DFT results

[scalar-relativistic r2SCAN] Kr–Re pair (neutral atoms, isolated), lowest-energy state found, zero impact parameter, as a function of c.m. collision energy (remark: not checked against measurements; lacks spin-orbit coupling, which matters here): minimum internuclear distance at a collision energy of 1 eV = 2.465 Å, minimum internuclear distance at a collision energy of 3 eV = 2.114 Å, minimum internuclear distance at a collision energy of 10 eV = 1.766 Å, minimum internuclear distance at a collision energy of 30 eV = 1.480 Å, minimum internuclear distance at a collision energy of 100 eV = 1.185 Å
[scalar-relativistic r2SCAN] Cs–W pair (neutral atoms, isolated), lowest-energy state found, zero impact parameter, as a function of c.m. collision energy (remark: not checked against measurements; lacks spin-orbit coupling, which matters here): minimum internuclear distance at a collision energy of 1 eV = 2.330 Å, minimum internuclear distance at a collision energy of 3 eV = 2.132 Å, minimum internuclear distance at a collision energy of 10 eV = 1.859 Å, minimum internuclear distance at a collision energy of 30 eV = 1.586 Å, minimum internuclear distance at a collision energy of 100 eV = 1.284 Å
[scalar-relativistic r2SCAN] Sr–Rh pair (neutral atoms, isolated), lowest-energy state found, zero impact parameter, as a function of c.m. collision energy (remark: not checked against measurements): minimum internuclear distance at a collision energy of 1 eV = 1.759 Å, minimum internuclear distance at a collision energy of 3 eV = 1.688 Å, minimum internuclear distance at a collision energy of 10 eV = 1.548 Å, minimum internuclear distance at a collision energy of 30 eV = 1.363 Å, minimum internuclear distance at a collision energy of 100 eV = 1.125 Å, minimum internuclear distance at a collision energy of 300 eV = 0.906 Å
[scalar-relativistic ωB97M-V] Ir–Bi pair (neutral atoms, isolated), lowest-energy state found, zero impact parameter, as a function of c.m. collision energy (remark: not checked against measurements; lacks spin-orbit coupling, which matters here): minimum internuclear distance at a collision energy of 1 eV = 1.997 Å, minimum internuclear distance at a collision energy of 3 eV = 1.919 Å, minimum internuclear distance at a collision energy of 10 eV = 1.770 Å, minimum internuclear distance at a collision energy of 30 eV = 1.574 Å, minimum internuclear distance at a collision energy of 100 eV = 1.311 Å
[scalar-relativistic MP2] Ba–La pair (neutral atoms, isolated), lowest-energy state found, zero impact parameter, as a function of c.m. collision energy (remark: not checked against measurements): minimum internuclear distance at a collision energy of 1 eV = 2.485 Å, minimum internuclear distance at a collision energy of 3 eV = 2.283 Å, minimum internuclear distance at a collision energy of 10 eV = 2.006 Å, minimum internuclear distance at a collision energy of 30 eV = 1.715 Å, minimum internuclear distance at a collision energy of 100 eV = 1.370 Å, minimum internuclear distance at a collision energy of 300 eV = 1.041 Å
[scalar-relativistic ωB97M-V] S–Ir pair (neutral atoms, isolated), lowest-energy state found, zero impact parameter, as a function of c.m. collision energy (remark: not checked against measurements): minimum internuclear distance at a collision energy of 300 eV = 0.824 Å, minimum internuclear distance at a collision energy of 1000 eV = 0.590 Å, minimum internuclear distance at a collision energy of 3000 eV = 0.4159 Å
[scalar-relativistic MP2] an isolated pair of neutral Li and Ba atoms, lowest electronic state found, head-on collision, by centre-of-mass energy (remark: not checked against measurements): minimum internuclear distance at a collision energy of 1 eV = 2.644 Å, minimum internuclear distance at a collision energy of 3 eV = 1.964 Å, minimum internuclear distance at a collision energy of 10 eV = 1.484 Å, minimum internuclear distance at a collision energy of 30 eV = 1.144 Å, minimum internuclear distance at a collision energy of 100 eV = 0.801 Å, minimum internuclear distance at a collision energy of 1000 eV = 0.3457 Å
[scalar-relativistic PBE0] Tc–Lu pair (neutral atoms, isolated), lowest-energy state found, zero impact parameter, as a function of c.m. collision energy (remark: not checked against measurements): minimum internuclear distance at a collision energy of 1 eV = 1.781 Å, minimum internuclear distance at a collision energy of 3 eV = 1.702 Å, minimum internuclear distance at a collision energy of 10 eV = 1.550 Å, minimum internuclear distance at a collision energy of 30 eV = 1.367 Å, minimum internuclear distance at a collision energy of 100 eV = 1.139 Å, minimum internuclear distance at a collision energy of 300 eV = 0.926 Å
[scalar-relativistic LDA] He–O pair (neutral atoms, isolated), lowest-energy state found, zero impact parameter, as a function of c.m. collision energy (remark: not checked against measurements): minimum internuclear distance at a collision energy of 1 eV = 1.408 Å, minimum internuclear distance at a collision energy of 3 eV = 0.829 Å, minimum internuclear distance at a collision energy of 10 eV = 0.660 Å, minimum internuclear distance at a collision energy of 30 eV = 0.520 Å, minimum internuclear distance at a collision energy of 100 eV = 0.3687 Å, minimum internuclear distance at a collision energy of 300 eV = 0.2396 Å
[scalar-relativistic ωB97M-V] Ne–Br pair (neutral atoms, isolated), lowest-energy state found, zero impact parameter, as a function of c.m. collision energy (remark: not checked against measurements): minimum internuclear distance at a collision energy of 1000 eV = 0.4456 Å, minimum internuclear distance at a collision energy of 3000 eV = 0.2922 Å
[scalar-relativistic ωB97M-V] O–In pair (neutral atoms, isolated), lowest-energy state found, zero impact parameter, as a function of c.m. collision energy (remark: not checked against measurements): minimum internuclear distance at a collision energy of 1 eV = 1.486 Å, minimum internuclear distance at a collision energy of 3 eV = 1.431 Å, minimum internuclear distance at a collision energy of 10 eV = 1.309 Å, minimum internuclear distance at a collision energy of 30 eV = 1.136 Å, minimum internuclear distance at a collision energy of 100 eV = 0.892 Å, minimum internuclear distance at a collision energy of 300 eV = 0.671 Å
[scalar-relativistic CCSD(T)] F–Ca pair (neutral atoms, isolated), lowest-energy state found, zero impact parameter, as a function of c.m. collision energy (remark: not checked against measurements): minimum internuclear distance at a collision energy of 1 eV = 1.402 Å, minimum internuclear distance at a collision energy of 3 eV = 1.349 Å, minimum internuclear distance at a collision energy of 10 eV = 1.217 Å, minimum internuclear distance at a collision energy of 30 eV = 1.010 Å, minimum internuclear distance at a collision energy of 100 eV = 0.767 Å, minimum internuclear distance at a collision energy of 300 eV = 0.575 Å
[scalar-relativistic LDA] Zr–In pair (neutral atoms, isolated), lowest-energy state found, zero impact parameter, as a function of c.m. collision energy (remark: not checked against measurements): minimum internuclear distance at a collision energy of 1 eV = 2.071 Å, minimum internuclear distance at a collision energy of 3 eV = 1.951 Å, minimum internuclear distance at a collision energy of 10 eV = 1.743 Å, minimum internuclear distance at a collision energy of 30 eV = 1.492 Å, minimum internuclear distance at a collision energy of 100 eV = 1.190 Å, minimum internuclear distance at a collision energy of 300 eV = 0.932 Å
[scalar-relativistic MP2] V–Mn pair (neutral atoms, isolated), lowest-energy state found, zero impact parameter, as a function of c.m. collision energy (remark: not checked against measurements; less sure, as one determinant describes the pair poorly; far from CCSD(T), as second order isn't enough): minimum internuclear distance at a collision energy of 3 eV = 1.194 Å, minimum internuclear distance at a collision energy of 10 eV = 1.141 Å
[scalar-relativistic Hartree-Fock] an isolated pair of neutral Cu and Re atoms, lowest electronic state found, head-on collision, by centre-of-mass energy (remark: not checked against measurements; lacks spin-orbit coupling, which matters here): minimum internuclear distance at a collision energy of 1 eV = 2.200 Å, minimum internuclear distance at a collision energy of 3 eV = 1.958 Å, minimum internuclear distance at a collision energy of 10 eV = 1.652 Å, minimum internuclear distance at a collision energy of 30 eV = 1.377 Å, minimum internuclear distance at a collision energy of 100 eV = 1.090 Å
[scalar-relativistic PBE0] an isolated pair of neutral N and Pb atoms, lowest electronic state found, head-on collision, by centre-of-mass energy (remark: not checked against measurements; lacks spin-orbit coupling, which matters here): minimum internuclear distance at a collision energy of 1 eV = 1.574 Å, minimum internuclear distance at a collision energy of 3 eV = 1.504 Å, minimum internuclear distance at a collision energy of 10 eV = 1.361 Å, minimum internuclear distance at a collision energy of 30 eV = 1.173 Å, minimum internuclear distance at a collision energy of 100 eV = 0.926 Å, minimum internuclear distance at a collision energy of 300 eV = 0.701 Å